Calculated properties

orthorhombic Ir4Pt [Immm] by r²SCAN => nearest neighbours (Ir–Ir) 2.69 Å, nearest neighbours (Pt–Pt) 2.73 Å
tetragonal HfTa4Nb5 [P4/mmm] by r²SCAN => nearest neighbours (Ta–Nb) 2.83 Å, nearest neighbours (Hf–Nb) 2.99 Å
rhombohedral Mg2Ir3Ge [R-3m] by r²SCAN => nearest neighbours (Ir–Ge) 2.47 Å, nearest neighbours (Mg–Ir) 2.87 Å
TlY2CuSe4 [Cmcm] by r²SCAN+rVV10 => nearest neighbours (Cu–Se) 2.44 Å, nearest neighbours (Y–Se) 2.82 Å, nearest neighbours (Tl–Se) 3.19 Å
tetragonal LiCaAlSi2 [I-4m2] by r²SCAN => nearest neighbours (Si–Si) 2.36 Å, nearest neighbours (Al–Si) 2.56 Å, nearest neighbours (Li–Si) 2.56 Å, nearest neighbours (Ca–Si) 3.19 Å
tetragonal YPd7Sb2 [I4/mmm] by r²SCAN => nearest neighbours (Pd–Sb) 2.65 Å, nearest neighbours (Y–Pd) 2.89 Å
tetragonal Ni5ZnGa4 [P4/mmm] by r²SCAN => nearest neighbours (Ni–Ga) 2.46 Å, nearest neighbours (Ni–Zn) 2.50 Å
rhombohedral AcRh(BO3)2 [R-3] by r²SCAN => nearest neighbours (B–O) 1.38 Å, nearest neighbours (Rh–O) 2.04 Å, nearest neighbours (Ac–O) 2.54 Å
orthorhombic ScZnGe [Pnma] by r²SCAN => nearest neighbours (Zn–Ge) 2.50 Å, nearest neighbours (Sc–Ge) 2.82 Å
tetragonal Ru2SiB2 [I4/mmm] by r²SCAN => nearest neighbours (B–B) 2.05 Å, nearest neighbours (Ru–B) 2.19 Å, nearest neighbours (Ru–Si) 2.50 Å
BaAgF4 [Cmcm] by r²SCAN => nearest neighbours (Ag–F) 2.10 Å, nearest neighbours (Ba–F) 2.68 Å
Y8Sn3GeTe4 [R-3m] by r²SCAN+rVV10 => nearest neighbours (Y–Ge) 2.94 Å, nearest neighbours (Y–Sn) 3.02 Å, nearest neighbours (Y–Te) 3.14 Å
tetragonal TmTiGe [P4/nmm] by r²SCAN => nearest neighbours (Ti–Ge) 2.75 Å, nearest neighbours (Tm–Ge) 2.93 Å
L12 NbZn3 by r²SCAN => nearest neighbours (Nb–Zn) 2.76 Å
triclinic AgBi6O4(PO4)4 [P-1] by r²SCAN => nearest neighbours (P–O) 1.53 Å, nearest neighbours (Bi–O) 2.07 Å, nearest neighbours (Ag–O) 2.22 Å
monoclinic Pb5GeSe6 [C2/m] by r²SCAN+rVV10 => nearest neighbours (Ge–Se) 2.88 Å, nearest neighbours (Pb–Se) 3.01 Å